Simulation summary

According to HSE06+D3(BJ), HfZr2S2Se4 (P3m1) (+1.5% biaxial strain in the (0001) plane, other dimensions held) has a calculated smallest direct gap of 1.646 eV, an energy relative to the unstrained cell of 5.139 meV/atom and a mean in-plane stress, positive in tension of 2.311 GPa.
At the r2SCAN+D3(BJ)-ATM level, Hf3TaN4 (Pmm2) (+0.75% uniaxial strain along [100]) shows a density of states within about 0.2 eV of the Fermi level of 0.306 states/eV per atom, an energy relative to the unstrained cell of 1.025 meV/atom and a uniaxial stress, positive in tension of 3.866 GPa.
According to AK13, Li4HgSb2 (R-3m) has a hole mass (harmonic mean over directions) of 0.593 m_e.
According to r²SCAN, titanium vanadium carbide (TiVC) (I41md) has a volume of 11.9 Å³ per atom.
At the r²SCAN level, SnGe2SiS8 (P-4) shows a formation energy of -0.51 eV per atom.
At the r2SCAN+D3(BJ) level, YPSe4 (P-1) shows a formation energy of -1.00 eV per atom.
At the SG4 level, the Pd-Ga compound PdGa7 (Fm-3m) shows a volume of 16.3 Å³ per atom.
According to B3PW91, tungsten telluride (WTe2) (R3m) has a calculated band gap of 1.81 eV. Measurements on WTe2 (1T', 6-layer polytype) find a band gap of 0.06 eV (quantum spin Hall monolayer on bilayer graphene/6H-SiC, ARPES).
At the GGA-PBEsol level, GaB2NAs2 (P3m1) shows a formation energy of -0.21 eV per atom.
At the r²SCAN level, lithium calcium bromide (Li2CaBr4) (C2/m) shows a static dielectric constant of 5.6.
At the r2SCAN+D3(BJ) level, BCl3 (P63/m) (remark: without LO-TO splitting) shows a highest zone-center phonon frequency of 928 cm⁻¹.
According to r2SCAN+D3(BJ), InGaTeS2 (Cmc21) has a formation energy of -0.71 eV per atom.
At the r2SCAN+D3(BJ) level, Bi3SbGe2O10 (P1) (remark: doubtful: it includes the strain energy of another functional's geometry) shows an energy of mixing from Bi2GeO5 and Sb2GeO5 in the Cmc21 structure of 3.628 meV/atom.
At the GGA-PBEsol level, francium barium fluoride (FrBaF3) (R3c) shows a volume of 24.7 Å³ per atom.
According to HSE, manganese boride (Mn2B) (I4/mcm) has a density of states within about 0.4 eV of the Fermi level of 0.525 states/eV per atom.
According to r²SCAN, the Zr-Pd-Zn compound ZrPd2Zn3 (P4mm) has a volume of 15.5 Å³ per atom.